Crystal	Space group	System	Method	Electron effective mass m* [m_e]
ordered Al0.5InGa0.5O3	#146	-	GGA-PBE	0.22
NaAgCl2	P-3m1	-1.5% biaxial strain in the (0001) plane	GLLB-SC	0.47
ordered ZnS0.25Se0.5Te0.25	#25	-	GGA-PBEsol	0.10
ordered Cd0.4Mg0.4Zn0.2Te	#160	-	mBJ	0.18